Simulation summary

Ba8Au5 [C2/m], (11-1) facet / r²SCAN / work function: 2.43 eV
Ag3TeS [P-3] / HSE / calculated band gap: 0.00 eV
SrNiO3 [Pm-3m] / r²SCAN / density: 5.89 g/cm³ / energy above competing phases: 211 meV/atom / cohesive energy: 4.74 eV/atom / states at Fermi level: 0.84 per eV per atom
η-carbide-type Mo3Co3N / GGA-PBEsol / energy of formation: -0.23 eV/atom